SiOCH model surface of methylated a-SiO2 (2.8 Si-CH3/nm², 1.4 OH/nm²), reaction RuCpEt(CO)2 → Ru(C5H5)Et(CO)* + CO (RuCpEt(CO)2 = dicarbonyl(cyclopentadienyl)(ethyl)ruthenium) at a full inhibitor layer of (dimethylamino)trimethylsilane (bound by SiMe3(NMe2) + H* → SiC3H9* + C2H7N; 0.7 per nm²), A = 1.45 nm², P = 10 Pa by transition-state theory on r2SCAN+rVV10 (remark: not checked against measurements; an unconfirmed saddle; one patch of a glass that a learned potential made; the slab may have a lower form; with estimated vibrations) -> log10 of the prefactor of the reaction from the adsorbed state in s⁻¹ at 250 °C 12.4, log10[k(250 °C)/s⁻¹] for the adsorbed precursor state reacting -10.1